Computed values

| formula | space group | case | theory | remark | result |
|---|---|---|---|---|---|
| In$_{3}$AsP$_{2}$ | Cc | n-type carriers | HSE06 + SOC | - | Seebeck coefficient at 900 K (doping 1e+18 per cm³) -306 μV/K; Seebeck coefficient at 900 K (doping 1e+19 per cm³) -137 μV/K |
| La$_{2}$SiO$_{4}$Te | Pbcm | at 300 K | DFT (r2SCAN) | - | frequency below which heat is carried (50%) 56 cm-1; frequency below which heat is carried (90%) 193 cm-1 |
| Ni2Si(P2O7)2 | C2/c | - | r²SCAN+U and HSE06 | - | strongest infrared line 975 cm-1; strongest infrared line's intensity 2972 km/mol; total infrared intensity 16473 km/mol; highest polar longitudinal frequency 1321 cm-1 |
| ZnHfN$_{2}$ | I$\bar{4}$2d | - | DFT (r2SCAN) | without LO-TO splitting | highest zone-center phonon 753 cm-1 |
| Ba$_{4}$PdTi$_{2}$O$_{10}$ | Cmce | at 600 K | DFT (r2SCAN) | - | frequency below which heat is carried in 100 nm grains (50%) 72 cm-1; frequency below which heat is carried in 100 nm grains (90%) 463 cm-1 |
| CuTiSn$_{2}$S$_{5}$ | Cmc2$_{1}$ | - | r²SCAN+rVV10 | has imaginary modes | most imaginary phonon frequency -41 cm-1; highest phonon frequency 359 cm-1 |
| Sr4As2O | I4/mmm | - | r²SCAN + SOC | - | undoped Seebeck coefficient (a, 900 K) -489 μV/K; undoped Seebeck coefficient (c, 900 K) -359 μV/K |
| Na$_{3}$Sc$_{2}$(BO$_{3}$)$_{3}$ | R$\bar{3}$c | - | DFT (r2SCAN) | - | formation energy -2.85 eV/atom |